Calculated properties

Calculations on Cd₃AgPS₆ (Cc, #9) with r2SCAN meta-GGA yield a 4d orbital population per Ag atom (occupied states) of 9.9, an occupied Ag 4d band center relative to the valence band maximum of -2.43 eV, a 4d orbital population per Cd atom (occupied states) of 10, an occupied Cd 4d band center relative to the valence band maximum of -7.88 eV, a 3p orbital population per P atom (occupied states) of 2.8 and a 3p orbital population per S atom (occupied states) of 4.9.

Calculations on Cs2KSr2Cl7 (I4/mmm) with r2SCAN+rVV10 yield an atomic volume of 36.6 Å³ per atom.

Calculations on β-NiB₄O₇ with r2SCAN+U yield a max. atomic-sphere spin moment ms of 1.71 μ_B.

Calculations on Ba4FeRh2O9 (P321) with r2SCAN+U yield a minimum Rh–O interatomic distance of 1.99 Å, a minimum Fe–O interatomic distance of 2.08 Å and a minimum Ba–O interatomic distance of 2.56 Å.